At the DFT-r2SCAN level, a (100)-oriented Ni5CaGe3 surface in P4/mbm, #127 (outermost layer 2 Ni, subsurface Ni2Ge4) shows a work function of 4.97 eV.